Computed values

La5Sb3As in No. 193 by r²SCAN -> largest atomic moment 0.39 μB, magnetisation 0.10 T, size of the spin polarisation at Fermi level 8 %, lead of parallel spins over the best other order 15 meV per magnetic atom